Simulation summary

Q: What does DFT-HSE06 give for chromium atom replacing tungsten in a free-standing 2H-WTe2 monolayer (remark: such sites, shapes and spins missed their lab check)?
A: The d_min(Cr–Te) in charge state -2 is 2.67 Å and the Bader (QTAIM) charge of the Cr atom, q = -2 is 0.89 e.